First-principles data

With r2SCAN+rVV10 with HSE06 band edges, we obtain for monolayer SrFI stacked on monolayer WTeS (remark: this method failed a lab check: barrier for holes) an E$_{v}$(WTeS) - E$_{v}$(SrFI) of 1.19 eV.